Calculated properties

HfZrSnS₆ [R3, rhombohedral], under an applied pressure of 0.5 GPa / DSH / calculated smallest direct gap 2.108 eV
CsGeF3 [R3c] / DD-r²SCANH+SOC / calculated smallest direct gap 7.803 eV
CsZnBiF6 [P312], -1% biaxial strain in the (10-10) plane / r²SCANh / calculated smallest direct gap 6.030 eV
CdBe₂S₂Se [C222, orthorhombic] / DD-PBE0 / calculated smallest direct gap 2.652 eV
La2Se3 [C2/m], on the lattice of Y2Se3 / ωB97X / calculated smallest direct gap 6.458 eV [experimental value: unstrained La2Se3 (I-43d): band gap = 2.3 eV]
Ca₂LaTaO₆ [C2/m, monoclinic], applied [100]–[010] shear of +1.12% / DD-r²SCANH+SOC / calculated smallest direct gap 6.155 eV
ZrSSe [P3m1, trigonal], under an applied pressure of 1.5 GPa / HSE06+D3(BJ) / calculated smallest direct gap 1.974 eV
BaSr₂CaSe₄ [P2/m, monoclinic] / PBEsol / calculated smallest direct gap 1.893 eV
Zr₃S₂Se₄ [R3, rhombohedral], uniaxial strain ∥ [0001]: +2% / HSE06+D3 / calculated smallest direct gap 1.891 eV / energy relative to the unstrained cell 0.471 meV/atom / uniaxial stress, positive in tension 0.378 GPa
Hg2Zn4S3Se3 [P3m1], +1% uniaxial strain along [0001] / DD-r²SCANH / calculated smallest direct gap 1.699 eV
BaAl₂Ge₂O₈ [P3̄, trigonal] / DD-RSH-CAM / calculated smallest direct gap 8.732 eV
Hf₂TiS₆ [P3̄m1, trigonal] / rev-vdW-DF2 / calculated smallest direct gap 0.445 eV
Lu₂IClBr₄ [P1, triclinic] / optB88-vdW / calculated smallest direct gap 3.493 eV
YInS₂ [P6₃/mmc, hexagonal] / LC-ωPBE / calculated smallest direct gap 6.553 eV
ZrRu₂Si [Fm3̄m, cubic], uniaxial strain ∥ [001]: -3% / evGW0@r²SCAN / calculated smallest direct gap 0.765 eV
HfZr₂S₄Se₂ [P3̄m1, trigonal] / HSE06+D3(BJ) / calculated smallest direct gap 1.980 eV / hole mass (harmonic mean over directions) 0.380 m_e
ZnHfN₂ [P3m1, trigonal], +4.5% strain along [0001], no Poisson relaxation / r²SCAN / calculated smallest direct gap 2.528 eV
MgCd₅Te₆ [C222, orthorhombic] / DD-r²SCANH / calculated smallest direct gap 2.174 eV
BeCN₂ [I4̄m2, tetragonal] / HSE06 / calculated smallest direct gap 5.512 eV
Al₂WO₆ [P3̄1m, trigonal], -2.4% isotropic strain within the (0001) plane / HSE06 / calculated smallest direct gap 4.435 eV
InAl3As4 [Amm2], on the lattice of InAl3P4 / M11 / calculated smallest direct gap 5.903 eV
In₂Al₂P₃As [P4̄m2, tetragonal] / HSE06 / calculated smallest direct gap 1.891 eV
WMo₂S₅Te [P3m1, trigonal], -0.5% isotropic strain within the (0001) plane / HSE06+D3(BJ) / calculated smallest direct gap 1.462 eV / energy relative to the unstrained cell 0.953 meV/atom / mean in-plane stress, positive in tension -1.593 GPa
Sn₂PtS₃Se₃ [P3m1, trigonal] / r²SCAN+D3(BJ) / calculated smallest direct gap 1.443 eV